Computed values

C2 Sc3 (space group R-3m, no. 166), (0001) slab | r²SCAN+D4 | work function: 3.80 eV
Cd1 N1 Zr3 (space group Pm-3m, no. 221), (110) slab | DFT (r2SCAN) | work function: 3.49 eV